{"compound": "LaLu3N2Se2F2", "space_group": "Cm", "method": "DFT (PBEsol)", "static dielectric constant κ": 15.3}
{"compound": "intermetallic TiRh2Al3", "space_group": "P4/mmm", "system": "under biaxial strain of +1.5% in the (001) plane", "method": "DFT (r2SCAN)", "unit cell dimension a [Å]": 2.990, "c [Å]": 9.643, "density [g/cm3]": 6.445, "mean nearest-neighbour (NN) spacing [Å]": 2.618, "shortest Ti–X distance (X in the first shell) [Å]": 2.815, "maximum distance from Ti to its first-shell neighbors [Å]": 2.990}
{"compound": "Ti2IrSi2 (titanium iridium silicide)", "space_group": "Immm", "method": "hybrid DFT (HSE06)", "calculated VBM–CBM gap [eV]": 0.00}
{"compound": "intermetallic YAu5", "space_group": "P4/mmm", "method": "DFT (r2SCAN)", "density of states within about 0.2 eV of the Fermi energy [states/eV per atom]": 0.300, "Drude ħω_p (rms average over x, y and z) [eV]": 5.769, "intraband plasma frequency ωp (E ∥ ab) [eV]": 5.762, "Drude plasma frequency for light polarized along c [eV]": 5.785, "orientationally averaged ρλ figure of merit [10⁻¹⁶ Ω m²]": 13.47, "(ρλ)_ab [10⁻¹⁶ Ω m²]": 13.98}
{"compound": "intermetallic TiPtAg", "space_group": "P4/nmm", "method": "DFT (r2SCAN)", "heat of formation [eV atom⁻¹]": -0.57}
{"compound": "chalcopyrite copper thiogallate", "method": "BEEF-vdW", "lowest optical phonon frequency at Γ (imaginary shown as negative) [cm⁻¹]": 68.39}
{"compound": "ScSbSe", "space_group": "P4/nmm", "system": "uniaxial strain ∥ [001]: +3%", "method": "r2SCAN+SOC", "density of states within about 0.2 eV of the Fermi energy [states/eV per atom]": 0.415, "elastic strain energy [meV atom⁻¹]": 6.389, "uniaxial stress (+ tensile, − compressive) [GPa]": 2.726}
{"compound": "In2PbI5Cl", "space_group": "P1", "method": "DFT (PBEsol)", "average volume per atom [Å³ per atom]": 38.7}
{"compound": "ZrSnPtS6 (zirconium tin platinum sulfide)", "space_group": "P3m1", "method": "DD-RSH-CAM", "calculated VBM–CBM gap [eV]": 1.33}
{"compound": "Zn3S2Te", "space_group": "R3m", "method": "DFT (PBEsol)", "orientationally averaged effective hole mass (harmonic average) [m0]": 0.246, "modulus of rigidity (Hill average) [GPa]": 29.14, "modulus of elasticity (Hill average) [GPa]": 76.07, "C11 [GPa]": 106.5, "C12 [GPa]": 45.75}
{"compound": "HgZn3Se4", "space_group": "R3m", "method": "hybrid DFT (HSE06)", "calculated VBM–CBM gap [eV]": 1.15}
{"compound": "SrLa2S2F4", "space_group": "I4/mmm", "method": "rMGGAC", "orientationally averaged effective hole mass (harmonic average) [m0]": 0.702}
{"compound": "CaZn2Al", "space_group": "R-3m", "system": "on the lattice of CaCu2Al", "method": "DFT (PBEsol)", "ab-plane electron-phonon resistivity at 300 K [micro-ohm cm]": 15.26, "phonon-induced electrical resistivity in the c direction at 300 K [micro-ohm cm]": 30.76, "dimensionless electron–phonon coupling λel-ph": 0.589, "mean free path le of conduction electrons at 300 K [nm]": 6.177}
{"compound": "zinc tin antimonide (ZnSnSb2)", "space_group": "I-42d", "system": "under biaxial strain of -0.75% in the (110) plane", "method": "DFT (r2SCAN)", "lowest optical phonon frequency at Γ (imaginary shown as negative) [cm⁻¹]": 47.84}
{"compound": "MnGe2SeTe2", "space_group": "P3m1", "method": "rVV10", "remark": "not the ground state", "heat of formation [eV atom⁻¹]": -0.11}
{"compound": "Cs4MoWO4S4", "space_group": "C2", "method": "hybrid DFT (HSE06)", "max. Γ phonon freq. (computed cell) [cm⁻¹]": 922.4, "energy relative to the composition-weighted average of Cs2MoO2S2 and Cs2WO2S2 in their C2/c forms [meV atom⁻¹]": 0.031}
{"compound": "Y2InGaN4", "space_group": "Amm2", "method": "r2SCAN+D3(BJ)", "conduction-band effective mass [m0]": 0.23}
{"compound": "MgZn3O4 (magnesium zinc oxide)", "space_group": "R3m", "method": "PET-MAD-S 1.6 (machine-learned potential)", "direction-averaged lattice contribution to the thermal conductivity at 300 K [W/mK]": 35.28, "phonon thermal conductivity perpendicular to the c-axis at 300 K [W/mK]": 41.19, "lattice thermal conductivity κL along c at 300 K [W/mK]": 23.46, "directionally averaged lattice thermal conductivity at 300 K without isotope scattering [W/mK]": 38.75}
{"compound": "SnCSi", "space_group": "Imm2", "method": "DFT (r2SCAN)", "lowest optical phonon frequency at Γ (imaginary shown as negative) [cm⁻¹]": 92.31}
{"compound": "intermetallic Ir5Pt", "space_group": "Cmmm", "system": "under biaxial strain of -1% in the (001) plane", "method": "DFT (r2SCAN)", "average volume per atom [Å³ per atom]": 14.2}
{"compound": "HfZr4WN6 (hafnium zirconium tungsten nitride)", "space_group": "P3m1", "method": "DFT (PBEsol)", "bulk modulus B0 [GPa]": 281}
{"compound": "Sn3Si5 (tin silicide)", "space_group": "R3m", "system": "at 2 GPa", "method": "HSEsol", "calculated Eg^dir [eV]": 0.654}
{"compound": "SiGe3O8", "space_group": "P-4", "system": "+2.4% biaxial strain in the (001) plane, other dimensions held", "method": "r2SCAN+D3(BJ)", "calculated VBM–CBM gap [eV]": 4.90}
{"compound": "KBeP", "space_group": "P-6m2", "method": "DFT (PBEsol)", "average volume per atom [Å³ per atom]": 20.2}
{"compound": "HfAs (hafnium arsenide)", "space_group": "P4/nmm", "method": "hybrid DFT (HSE06)", "average volume per atom [Å³ per atom]": 19.6}
{"compound": "Cd3HgSTe3", "space_group": "Pm", "system": "at 6 GPa", "method": "DFT (PBEsol)", "remark": "without LO-TO splitting", "maximum zone-center phonon frequency (no LO-TO splitting) [cm⁻¹]": 293}
{"compound": "Ca2SeH2", "space_group": "I4/mmm", "method": "DFT-LDA", "calculated Eg^dir [eV]": 2.093}
{"compound": "paramontroseite vanadium(IV) oxide", "system": "[001], [100] shear strain component = +3.6%", "method": "PET-OMat-S (machine-learned potential)", "remark": "doubtful: it relaxed to a cell whose proportions differ from the given one's by over 8%", "lowest optical phonon frequency at Γ (imaginary shown as negative) [cm⁻¹]": 70.53}
{"compound": "AgSnCl3", "space_group": "P1", "method": "hybrid DFT (HSE06)", "calculated Eg^dir [eV]": 4.211}
{"compound": "K2InGaH4 (potassium indium gallium hydride)", "space_group": "Amm2", "method": "rSCAN", "energy relative to the composition-weighted average of KGaH2 and KInH2 in their Cmcm forms [meV atom⁻¹]": 5.030}
{"compound": "Ir6Al2B (iridium aluminum boride)", "space_group": "Fm-3m", "method": "TM", "density of states within about 0.2 eV of the Fermi energy [states/eV per atom]": 0.547}
{"compound": "Lu2C3N6", "space_group": "R32", "method": "DFT (r2SCAN)", "calculated Eg^dir [eV]": 4.107}